r2SCAN predicts that PdTeO₄ (Pbcn, orthorhombic) has an electron effective mass of 0.64 m_e.
r2SCAN+rVV10 predicts that dinitrogen tetroxide (P1̄, triclinic) has an electron effective mass of 3.10 m_e.
r2SCAN gives Cs₂RbIF₆ (P1̄, triclinic) an electron effective mass of 2.90 m_e.
r2SCAN+rVV10 predicts that K₂IF (P4/nmm, tetragonal) has an electron effective mass of 0.41 m_e.
r2SCAN+rVV10 gives TbHoCl₆ (terbium holmium chloride) (C2, monoclinic) an electron effective mass of 1.30 m_e.
r2SCAN+rVV10 gives Cs₃Rb₂NaCl₆ (cesium rubidium sodium chloride) (C2/m, monoclinic) an electron effective mass of 0.44 m_e.
r2SCAN predicts that LiTaSiO₅ (P2₁/c, monoclinic) has an electron effective mass of 1.40 m_e.
r2SCAN+rVV10 gives orthorhombic cesium lead chloride (Pnma, orthorhombic) an electron effective mass of 0.46 m_e.
r2SCAN gives Ca2MnWN4 (Pmn21) an electron effective mass of 1.90 m_e.
r2SCAN predicts that Cu₂AsO₅ (Cmcm, orthorhombic) has an electron effective mass of 3.00 m_e.
r2SCAN+rVV10 predicts that Li₄Tb₃ErTe₈ (lithium terbium erbium telluride) (R3̄m, rhombohedral) has an electron effective mass of 0.42 m_e.
r2SCAN+rVV10 predicts that AsP₃ (R3m, rhombohedral) has an electron effective mass of 0.29 m_e.